1. reaction Ru(MeCp)2* → Ru(MeCp)* + (MeCp)* on Ru(0001) precovered with 1.3 (MeCp) per nm², 1.59 nm² cell: RPBE//rev-vdW-DF2 (remark: the clean surface was searched harder than the layer; DFT didn't follow the whole path; the clean surface's value is doubtful) transition-state destabilisation relative to the clean surface, both energies referenced to the gas (positive = less stable) 0.66 eV
2. H2* → 2 H* on Cp-precovered Ir(211) (2.2 Cp/nm²), 1.82 nm² cell: rev-vdW-DF2 (remark: this method missed its lab check on clean surfaces' barriers; the saddle is mainly another motion than the bond's breaking; the clean surface's value is doubtful; the clean surface's cell may differ in width) transition-state destabilisation relative to the clean surface, both energies referenced to the gas (positive = less stable) -0.06 eV
3. reaction Mo(CH2CHCH2)Cp(CO)2* → MoCp(CO)2* + CH2CHCH2* on Mo(110) precovered with 4.6 O per nm², 1.75 nm² cell: rev-vdW-DF2 (remark: this method missed its lab check on clean surfaces' barriers; the clean surface's value is doubtful) transition-state destabilisation relative to the clean surface, both energies referenced to the gas (positive = less stable) 0.72 eV